heideite (FeTi2S4) / r²SCAN / total magnetic moment per atom 0.31 μB/atom
ilmenite-type NiMnO3 / r2SCAN+U / total magnetic moment per atom 0.20 μB/atom [measured: saturation moment per atom 0.152 μB (0 K)]